RPBE ΔSCF on r2SCAN+rVV10 geometries predicts that a C atom (bonded to 3 F and C; C-F 1.33 to 1.37 Å, C-C 1.50 Å) of intact adsorbed hexafluoroacetylacetone (enol) on bare Ru(0001) (coverage 0.99 per nm²) (remark: not checked against measurements) has a core-level C 1s binding-energy shift (relative to C bonded to 3 F and C in gaseous Hhfac, 1.34, 1.34, 1.34 and 1.52 Å from its heavy neighbours, after adding the adsorbate-free surface's work function) of -2.46 eV.
r2SCAN ΔSCF on r2SCAN+rVV10 geometries predicts that a C atom (in C12H33HfN4; bonded to 3 H and C; C-C 1.51 Å) of reacted Hf(NEtMe)4 (turned into C12H33HfN4 (with H from the slab, on O)) on α-SiO2(0001) (quartz) with 9.7 geminal Si–OH groups per nm² (adsorbate coverage of 0.70 per nm²) (remark: not checked against measurements; other products may be lower) has a ΔBE(C 1s) vs. C bonded to 3 H and 1 C in Hf(NEtMe)4(g) of 0.57 eV, an initial-state part of the C 1s shift (relative to C bonded to 3 H and C in gaseous Hf(NEtMe)4) of 1.08 eV and a final-state (screening) part of the C 1s shift (relative to C bonded to 3 H and C in gaseous Hf(NEtMe)4) of -0.51 eV.
HSE06 ΔSCF on r2SCAN+rVV10 geometries gives a C atom (bonded to 3 H and N; one of 2 alike) of intact adsorbed HNMe2 on p(2×2) asymmetric-dimer reconstruction of clean Si(100) (adsorbate coverage of 0.85 per nm²) (remark: not checked against measurements) a core-level C 1s binding-energy shift (relative to C bonded to 3 H and N in gaseous HNMe2) of 0.09 eV.
r2SCAN ΔSCF on r2SCAN+rVV10 geometries gives a C atom (bonded to H, O and 2 C) of intact adsorbed iPrOH on pristine monoclinic HfO2(-111) (adsorbate coverage of 0.76 per nm²) (remark: not checked against measurements) a core-level C 1s binding-energy shift (relative to C bonded to H, O and 2 C in gaseous iPrOH) of -0.34 eV, an initial-state part of the C 1s shift (relative to C bonded to H, O and 2 C in gaseous iPrOH) of 0.97 eV and a final-state (screening) part of the C 1s shift (relative to C bonded to H, O and 2 C in gaseous iPrOH) of -1.31 eV.
PBEsol ΔSCF on r2SCAN+rVV10 geometries gives a C atom (in C12H31N4W; bonded to 3 H and N; 0.6 Å above the adsorbate-free surface's top heavy atom; one of 3 alike) of reacted W(NtBu)2(NMe2)2 (turned into C12H31N4W (with H from the slab, on O)) on non-crystalline Al2O3 carrying 7.2 OH per nm² of surface (adsorbate coverage of 0.45 per nm²) (remark: not checked against measurements; one small patch, and a learned potential made the glass; the surface is metastable, as it has a lower form; other products may be lower) a core-level C 1s binding-energy shift (relative to C bonded to 3 H and N in gaseous W(NtBu)2(NMe2)2) of -0.31 eV.